DFT results

Crystal & Symmetry & System & Functional & Remark & ²⁹Si Fermi contact term [MHz] & ²⁹Si dipolar hyperfine coupling T (A∥ = a_iso + 2T) [MHz] \\
\hline
4H-carborundum & - & Cu_Si center, 4H polytype, charge -2, spin 1/2, on the hexagonal site of Si, about Cs symmetry, nucleus: Si with 4 C at 1.81 to 1.91 Å, 3.08 Å from the atom with the most spin, mean of 2 alike & r²SCAN on HSE06 geometries & the isotropic part lacks core polarization & -7.79 & -0.93 \\
beta-trisilicon tetranitride & - & Ga_Si center, charge 0, spin 1/2, about Cs symmetry, nucleus: Si with 4 N at 1.68 to 1.76 Å, 3.48 Å from the atom with the most spin, mean of 2 alike & HSE & the isotropic part lacks core polarization & 4.66 & -0.37 \\
diamond cubic Si & Fd-3m & vacancy of Si next to interstitial O, charge +1, spin 1/2, about C2v symmetry, nucleus: Si with 4 Si at 2.35 to 2.38 Å, 3.63 Å from the atom with the most spin, mean of 2 alike & r²SCAN on HSE06 geometries & the isotropic part lacks core polarization & -21.4 & -2.15 \\
alpha-quartz SiO2 & P3221 & N on O's site next to N on O's site, charge +1, spin 1/2, about C1 symmetry, nucleus: Si with 3 O at 1.59 to 1.62 Å and 1 N at 1.87 Å, 1.87 Å from the atom with the most spin & HSE & the isotropic part lacks core polarization & 11.6 & -1.53 \\
sinoite (disilicon dinitride oxide) & - & C_N–V_O complex, charge 0, spin 1/2, about C1 symmetry, nucleus: Si with 3 N at 1.74 to 1.76 Å, 3.9 Å from the atom with the most spin & PBEsol on HSE06 geometries & the isotropic part lacks core polarization & -35.6 & -2.95 \\
wurtzite gallium mononitride & - & Si_Ga–V_Ga complex, charge +1, spin 3/2, about C1 symmetry, nucleus: Si with 4 N at 1.71 to 1.81 Å, part of the defect, 5.15 Å from the atom with the most spin & DD-PBE0 on HSE06 geometries & a state with opposed spins is lower; the ground state is unsure; the isotropic part lacks core polarization & 1.38 & -0.11 \\